HSE06 gives Y on Zr's site next to a vacancy of O in HfZrO4 (Pc) (polar orthorhombic phase, Hf and Zr in alternate (001) planes, charge 0, spin 1/2, on the O site with 1 Hf and 2 Zr at a mean 2.11 Å, about C1 symmetry, nucleus: O with 2 Zr at 2.10 to 2.36 Å and 2 Hf at 2.17 to 2.20 Å, 2.2 Å from the atom with the most spin) (remark: the sign means little, as η is near 1) a ¹⁷O quadrupolar coupling constant C_Q of -0.85 MHz and an EFG asymmetry parameter η of 0.92.